{"formula": "ordered Cd₀.₂Hg₀.₂Zn₀.₆S", "sg": "Pm", "xc": "M06-SX", "remark": "doubtful: it includes the strain energy of another functional's geometry", "energy of mixing from Hg2Zn3S5 and Cd2Zn3S5 in the R3m structure [meV/atom]": -0.521}
{"formula": "Rb2NaNbOF5", "sg": "I4mm", "case": "Cl substituting for F (4-fold site), 1 in 20", "xc": "r2SCAN+D3(BJ)", "remark": "doubtful: the average over energy may be far from the value at the Fermi level itself, and can even change the other way", "density of states within about 0.4 eV of the Fermi level [states/eV per atom]": 0.280}
{"formula": "HfS₃ (hafnium trisulfide)", "sg": "P2₁/m", "case": "ruthenium on the sulfur site (site 2 of 3), 16.7% Ru doping", "xc": "rVV10", "remark": "doubtful: the moment doesn't fit the electron count, so bands are partly filled on this k-mesh", "net spin moment of the cell [μB]": 0.914, "largest spin moment on one atom [μB]": 0.618}
{"formula": "TaW₃N₄", "sg": "Pmm2", "xc": "SCAN+rVV10", "density of states within about 0.4 eV of the Fermi level [states/eV per atom]": 0.427}
{"formula": "Sn₃AsTe₂", "sg": "I4/mmm", "case": "(110) facet, 6.1 Å thick", "xc": "GGA-PBEsol", "remark": "doubtful", "density of states within about 0.2 eV of the Fermi level [states/eV per atom]": 0.448}
{"formula": "ZnGe2O5", "sg": "C2/c", "xc": "HSE", "mean distance from Zn to its 5 nearest neighbours [Å]": 2.062}
{"formula": "HfTi2Al4", "sg": "I4/mmm", "case": "(101) surface, 12.4 Å film", "xc": "r2SCAN+SOC", "surface energy [J/m2]": 1.85}
{"formula": "ordered W₀.₅Mo₁.₅N", "sg": "P-4m2", "case": "neutral missing molybdenum atom (site 3 of 3), 24 atoms per supercell, pure elements as reference", "xc": "r²SCAN", "formation energy [eV]": 0.89}